Calculated properties

Task: estimate the optB88-vdW//rev-vdW-DF2 result for HCOOH* dissociating to CHOH* + O* on Ru(101̄5) at 1.2 chd/nm² (1.69 nm² cell, chd: 1,3-cyclohexadiene) (remark: the same calculation in rev-vdW-DF2 missed its lab check on clean surfaces' barriers; the clean surface was searched harder than the layer; the clean surface's cell may differ in width).
Answer: energy of the transition state less that on the clean surface, both relative to the gas 0.06 eV

Task: estimate the optB88-vdW//rev-vdW-DF2 result for the reaction Ir(acac)(CO)2* + O* → Ir(CH3C(O)CC(CH3)O)(CO)2* + OH* on Ir(211) precovered with 7.7 O per nm² (1.82 nm² cell, acac: acetylacetonate) (remark: the same calculation in rev-vdW-DF2 missed its lab check on clean surfaces' barriers).
Answer: energy of the transition state less that on the clean surface, both relative to the gas 1.60 eV

Q: What does RPBE//rev-vdW-DF2 give for the bond-breaking step RhCl₃* → RhCl₂* + Cl* on boron-precovered rhodium (111), 23.8 B nm⁻² (1.01 nm² cell) (remark: the layer has a lower arrangement that the search missed; the saddle has no imaginary mode on a rigid slab; the surface itself rearranges; counts from the reactant's rearranged layer; the saddle is mainly another motion than the bond's breaking; the clean surface's value is doubtful)?
A: The energy of the transition state less that on the clean surface, both relative to the gas is -1.57 eV.

Task: estimate the r2SCAN+rVV10//rev-vdW-DF2 result for the reaction MoHCp(CO)3* → MoHCp(CO)2* + CO* on Mo(110) precovered with 1.7 (Cp) per nm² (1.75 nm² cell) (remark: the same calculation in rev-vdW-DF2 missed its lab check on clean surfaces' barriers; an earlier saddle may be higher; the clean surface's value is doubtful).
Answer: energy of the transition state less that on the clean surface, both relative to the gas -0.19 eV